We ran CHGNet 0.3.0 (machine-learned potential) on the (0001) surface of PuCl3 (space group P63/m) (6.2 Å film) and found that its surface energy σ is 0.2 J m-2.
We ran MACE-MPA-0 (machine-learned potential) on the (100) surface plane of tetragonal InPtMg (space group I4mm) (5.2 Å thick layer) and found that its surface energy σ is 1.1 J m-2.
When orthorhombic CuInTlCl2Br2 (space group Cmcm) is calculated with DFT-r2SCAN (remark: doubtful: it includes the strain energy of another functional's geometry), the ΔH_mix relative to Tl2CuCl2Br2 (I4/mmm) and In2CuCl2Br2 (I4/mmm) is -3.170 meV/atom.
We ran DFT-HSE06 on orthorhombic Sr2GeTe4 (space group Ama2) and found that its theoretical maximum bandgap in the neighbourhood of the Fermi energy is 1.333 eV and its theoretical occupied-unoccupied gap is 1.333 eV.
We ran DFT-PBEsol on the (11-20) surface plane of rhombohedral Ni2PtCo4 (space group R3m) (3.8 Å thick layer) and found that its WF is 4.7 eV.
When a 2D sheet of stage-2 lithiated graphite (LiC12) (3 monolayers) is calculated with r2SCAN+D3(BJ), the average nearest-neighbor distance is 1.495 Å, the thickness between the outermost atoms is 17.65 Å and the average spacing between neighboring layers is 6.971 Å.
We ran DFT (LDA) on a sheet of Pd2Se3 (space group Cmcm) (1 layer) and found that its theoretical Eg^dir is 0.714 eV.
When Ti7Ni3 (space group P63mc) is calculated with EAM (force field), the V/N is 16 Å^3/atom.
When substitutional lanthanum on the yttrium site (next to 7 Pd) in orthorhombic CuPd3Y4 (space group Pmm2) (1 in every 16 substituted) is calculated with DFT-PBEsol, the electronic density of states near the Fermi level (within about 0.4 eV) is 0.679 states/eV per atom.
When monoclinic ZnInLaTeSe2 (space group Pm) is calculated with DFT-HSE06, the orientationally averaged effective hole mass (harmonic average) is 0.504 mₑ, the Hill-averaged shear modulus GH is 12.14 GPa, the E_VRH is 29.90 GPa, the ΔH_mix relative to LaInZnTe3 (P21/m) and LaInZnSe3 (P21/m) is -0.738 meV/atom, the Poisson's ratio (Hill) is 0.231 and the polycrystalline longitudinal elastic wave velocity vl is 2.607 km s⁻¹.
When a neutral aluminum vacancy (next to 8 Rh) in orthorhombic Al4CuRh3 (space group Pmmm) (periodic cell with 32 atoms) is calculated with DFT (LDA), the electronic density of states near the Fermi level (within about 0.4 eV) is 0.385 states/eV per atom.
We ran DFT-r2SCAN on a neutral fluorine interstitial defect in monoclinic KCrC4H4O10 (space group C2/m) (periodic cell with 40 atoms) and found that its total spin magnetic moment of the cell is 5 μB and its maximum spin magnetic moment on a single atom is 2.547 μB.
When a (110) surface slab of ThSb (~11 Å thick) is calculated with PBEsol+SOC, the theoretical band gap is 0.0 eV.
When the (100) surface of Y2Pd2Au (space group P4/mbm) (7.4 Å film) is calculated with N12-SX (remark: doubtful: it includes the strain energy of another functional's geometry), the surface energy σ is 1.4 J m-2.
We ran PET-OMat-S (machine-learned potential) on orthorhombic VZr2Ge6 (space group C222) and found that its heat of formation is -0.4 eV/atom.
When the (001) surface plane of orthorhombic SnZnCa (space group Pnma) (11.9 Å thick layer) is calculated with HSEsol, the electronic density of states near the Fermi level (within about 0.2 eV) is 0.189 states/eV per atom.